First-principles data

At the harmonic transition-state theory on optB88-vdW//rev-vdW-DF2 level, the reaction RuCp(CO)* → Ru(Cp)* + CO* on Ru(10-11) (remark: the same calculation in rev-vdW-DF2 missed its lab check on barriers) shows a log10(k_f/s⁻¹) at 200 °C of 9.3, a log10(k_f/s⁻¹) at 300 °C of 10.0, a log10(k_f/s⁻¹) at 400 °C of 10.5 and a log10 k_b (s⁻¹ per site, unit coverages) at 300 °C of 8.4.

According to r2SCAN+rVV10//rev-vdW-DF2, Cp ligand loss from Al(CH3CH(CH2)CH3)2(Cp)* to give Al(CH3CH(CH2)CH3)2* and adsorbed Cp on the Al/Sc-terminated (111) surface of Al3Sc (remark: the same calculation in rev-vdW-DF2 missed its lab check) has a forward barrier E_a,fwd, referenced to the adsorbed reactant of 0.06 eV and a transition-state energy relative to the gas-phase reactant of -1.53 eV.

At the RPBE//rev-vdW-DF2 level, the dissociation of CH3NH2* into CH3NH* and H* on N-terminated ε-TaN(10-11) shows a forward barrier E_a,fwd, referenced to the adsorbed reactant of 0.89 eV and a transition-state energy relative to the gas-phase reactant of -0.37 eV.

According to scalar-relativistic r2SCAN, the He + Cs system (two neutral atoms in free space) (lowest electronic state found, positive when Cs carries the partial positive charge) has a μ(R = 0.1 Å) of 0.64 D, a μ(R = 0.125 Å) of 0.19 D, a μ(R = 0.15 Å) of 1.00 D, a μ(R = 0.2 Å) of 1.05 D, a μ(R = 0.25 Å) of 1.05 D and a μ(R = 0.3 Å) of 1.30 D.

According to HSE06-D3(BJ)//r2SCAN+rVV10, the reaction Mg* + 2 Cl* + 2 Hacac(g) → Mg vacancy + Mg(acac)2(g) + 2 HCl(g) at a top Mg atom (originally bonded to 5 Cl) on (10-14) MgCl2 (simulation cell with a 1.56 nm² cross-section parallel to the surface) (remark: r2SCAN+rVV10 missed its lab check on which materials etch) has an overall reaction energy per removed atom of 2.37 eV.

According to r2SCAN, H at the Mo Σ3 (111) symmetric tilt GB with [1-10] tilt axis (bcc) (preferred segregation site, areal solute density 1/0.69 nm⁻²) has a distance from the H solute to the nearest Mo atom of 2.01 Å, a Q_Bader(H solute) of -0.45 e and a Voronoi polyhedral volume of the H solute atom of 10.7 Å³.

According to transition-state theory on r2SCAN+rVV10, MoO2Cl2 adsorbed on a full inhibitor layer of butanal (bound by butanal → C4H7O* + ½ H2; 5.6 per nm²), less one molecule per cell, on bare TiN(100) (1.78 nm² cell, gas at 10 Pa) (remark: not checked against measurements; with estimated vibrations) has a log10 θ_mol,eq (fractional, non-reactive) at 400 °C of -0.1.

At the r2SCAN+rVV10 level, polar o-ZrO2 with 6.25% of the cations replaced by Ga and 1.56% of the O sites left vacant as compensation (one Zr30Ga2O63 quasi-random supercell as a single-domain (111) film, equibiaxial strain of +1%, Voigt axes set with 1 on the long axis and 3 on the polarization vector counted from the fluorite structure) (remark: not checked against measurements) shows a d33,f (clamped film, out-of-plane) of -1.03 pm/V.

At the harmonic transition-state theory on RPBE//rev-vdW-DF2 level, the reaction Ir(CH2CHCHCH2)(Cp)* → Ir(cyclo[CCHCHCHCH])(CH2CHCHCH2)* + H* on Ir(211) (remark: the barrier may be far too high, as the path may not begin at the reactant's lowest pose; DFT didn't follow the whole path) shows a log10(k_f/s⁻¹) at 200 °C of 6.5, a log10(k_f/s⁻¹) at 300 °C of 7.7, a log10(k_f/s⁻¹) at 400 °C of 8.5, a log10 k_b (s⁻¹ per site, unit coverages) at 300 °C of -11.1 and a log10 of the reaction probability per gas-surface collision at 300 °C of 0.0.

At the LAK on r2SCAN geometries level, the 98 O atoms in amorphous In-Ga-Zn oxide (In:Ga:Zn = 3:1:1) (defect-free, quenched sample 3) (remark: such values missed their lab check; a learned potential made the glass) shows a site-averaged absolute value of C_Q for ¹⁷O (all O sites) of 3.24 MHz, a ⟨abs(C_Q)⟩ of ¹⁷O over the 43 sites with 3 metal–O bonds each of 4.20 MHz and a ⟨abs(C_Q)⟩ of ¹⁷O over the 53 sites with 4 metal–O bonds each of 2.44 MHz.

At the B2GP-PLYP-D3(BJ)//ωB97X-D3(BJ) level, gaseous Zr(OH)4 (name: tetrahydroxozirconium) (remark: not checked against measurements) shows an IE_v of 11.06 eV and an adiabatic ionization energy of 10.40 eV.

At the one-shot HSE06 on r2SCAN+rVV10 orbitals and geometries level, an unsupported (001) nanosheet comprising 4 cationic layers of m-ZrO2 (P21/c) (adsorbate density 2 H2O/27 Å² on each face) (remark: not checked against measurements; sensitive to the arrangement of H) shows an IP − IP_bare (each from the bulk valence band edge and averaged over both faces) of -1.26 eV.